We ran DFT-PBEsol on LaMg<sub>2</sub>Si<sub>2</sub> (I4/mmm) and found that its electronic density of states near the Fermi level (within about 0.4 eV) is 0.441 states/eV per atom.